First-principles data

[r²SCAN] a-InGaZnO4 (cooling rate 270 K/ps), Zn atom (bonded to 4 O; to 5 O without the defect; 2.35 Å from the defect) at an O vacancy (charge 0; the missing O was bonded to 1 In and 3 Zn; nearest metals In at 1.4 Å, Zn at 1.7 Å, Zn at 2.1 Å, Zn at 2.4 Å and Ga at 3.7 Å) (remark: such values missed their lab check; a learned potential made the glass): C_Q (e²qQ/h) of ⁶⁷Zn = 32.0 MHz, asymmetry parameter η of the electric field gradient tensor = 0.68